DFT results

| Compound | Symmetry | Functional | Volume [Å³/atom] |
|---|---|---|---|
| tetragonal PdTa₂Sb₃ | P4̄m2 | r²SCAN-L | 21 |